First-principles data

Formula	Symmetry	Case	Theory	Remark	Result	measured
tin molybdenum telluride SnMoTe4	P-6m2	neutral missing Te atom (next to 3 Mo), 24-site supercell	r²SCAN+rVV10	-	density of states within about 0.4 eV of the Fermi energy 0.523 states/eV per atom	-
Mo-Ir-Rh compound Mo2IrRh	Pmm2	neutral Mo-on-Rh antisite, 32-site supercell, all Δμ = 0 relative to the elemental phases	r2SCAN	-	E_form 1.55 eV	-
6H-silicon carbide	P63mc	Ru-on-Si substitution (site 2 of 3), substitution level 1/24	AM05	-	theoretical HOMO-LUMO gap 0.281 eV	-
beta-selenium dioxide	Pmc21	H-on-O substitution (site 3 of 3), substitution level 1/16	LDA	doubtful: it includes the strain energy of another functional's geometry	ΔE_sub 2.52 eV	-
Sr-Zn-In-Ga compound SrZn2InGa	I4mm	(100) surface plane, slab thickness = 6.6 Å	BEEF-vdW	doubtful: it includes the strain energy of another functional's geometry	γ_surf 0.75 J m⁻²	-
kesterite Cu2GeTe4Zn	-	Pt-on-Zn substitution, substitution level 1/4	BEEF-vdW	doubtful: it includes the strain energy of another functional's geometry	ΔE_sub 0.93 eV	-
barium rhodium silicide BaRh2Si2	P21/c	(010) surface plane, slab thickness = 6.6 Å	PBEsol	-	density of states within about 0.2 eV of the Fermi energy 0.550 states/eV per atom	-
potassium copper phosphide K2CuP	Cmcm	-	DD-RSH-CAM	-	theoretical maximum gap around the Fermi energy 2.517 eV; theoretical HOMO-LUMO gap 2.517 eV	-
AgInTe2	I-42d	Re substituting for Ag, 1 in 10	r²SCAN+D3(BJ)	-	ΔE_sub 3.94 eV	-
Rh-Ni-Zn compound RhNiZn2	Fm-3m	(110) surface plane, slab thickness = 6.2 Å	BLYP	-	E_vac − EF 3.96 eV	-
palladium diselenide (PdSe2)	Pa-3	Lu-on-Pd substitution, substitution level 1/8	MACE-MPA-0 (machine-learned potential)	-	ΔE_sub -2.50 eV	-
barium indium tantalum oxide BaInTaO5	C2/c	(010) surface plane, slab thickness = 9.7 Å	r²SCAN+D3(BJ)-ATM	-	electron affinity χ 4.06 eV	-
Al5P3Sb2	Imm2	neutral Al-on-P antisite (site 2 of 2), 50-atom cell	DD-r²SCANH	doubtful	total magnetic moment per cell 2 μB	-
Ta2MoGa2	P4/mbm	(100) surface, 6.7 Å film	r2SCAN	-	E_vac − EF 4.52 eV	-
neptunium monosulfide (NpS)	Fm-3m	(001) surface plane, slab thickness = 13.5 Å	PBEsol	-	average nearest-neighbor distance 2.670 angstrom; slab thickness between the outermost nuclei 11.17 angstrom; minimum nearest-neighbour distance 2.612 angstrom	-
Ir-Al compound IrAl3	P63/mmc	(0001) surface plane, slab thickness = 7.7 Å	LDA	-	E_vac − EF 3.74 eV	-
MgSiPAs	-	(010) film, about 8 Å thick ({110} on the underlying tetragonal axes), with Sb for the outermost As	HSE06	-	electron affinity χ 4.08 eV	-
potassium germyl (KGeH3)	P21/m	-	PET-OMat-S+D3(BJ) (machine-learned potential)	-	bulk elastic modulus 12 GPa	-
potassium hexafluorophosphate (KPF6)	R-3	(11-20) surface plane, slab thickness = 11.0 Å	HSE06	doubtful	ionisation energy 10.84 eV	-
Pd-Ni compound Pd5Ni7	C2/m	(100) surface plane, slab thickness = 5.8 Å	PBEsol	-	γ_surf 1.98 J m⁻²	-
copper bismuth oxide Cu2BiO4	C2/c	-	r2SCAN	-	density of states within about 0.4 eV of the Fermi energy 0.296 states/eV per atom; spin polarization P close to the Fermi level 63.58 %; max. atomic spin moment ms 0.328 μB	-
cadmium diarsenide (CdAs2)	I4122	Au-on-Cd substitution, substitution level 1/8	HSE06	-	theoretical maximum gap around the Fermi energy 0.499 eV; theoretical HOMO-LUMO gap 0.000 eV	undoped CdAs2 (I4122): band gap = 1.0 eV (approximate value, crystalline)
niobium gallium carbide Nb4GaC3	P63/mmc	-	WC	-	density of states within about 0.4 eV of the Fermi energy 0.303 states/eV per atom	-
CsSrF3	Pm-3m	K substituting for Sr, 1 in 8	r2SCAN	-	cell parameter a 4.774 angstrom; mean dopant–neighbour distance over the 6 closest atoms 2.452 angstrom; ΔV/V (per-atom volumes) 0.669 %	-